DFT results

When NiAlO(AsO4) [P-1] is calculated with r²SCAN+U, the lead of parallel spins over the best other order is -4.3 meV per magnetic atom.

When iron germanide [Immm] is calculated with r²SCAN, the lead of parallel spins over the best other order is -35 meV per magnetic atom.

We ran r²SCAN on KCa2La2BiFe2TiO12 [P-1] (remark: the magnetic order is undecided) and found that its lead of parallel spins over the best other order is -163 meV per magnetic atom.

When Ni10Co5O16 [R-3m] is calculated with r²SCAN+U (remark: the magnetic order is undecided), the lead of parallel spins over the best other order is -89 meV per magnetic atom.

We ran r²SCAN+U on Mn2InSbO6 [P-1] and found that its lead of parallel spins over the best other order is -13 meV per magnetic atom.

When NiFeHfTi2Mo17S39 [P1] is calculated with r²SCAN (remark: the magnetic order is undecided), the lead of parallel spins over the best other order is 0.0 meV per magnetic atom.

When Sc4Mg11Si [P2_1/m] is calculated with r²SCAN, the lead of parallel spins over the best other order is -41 meV per magnetic atom.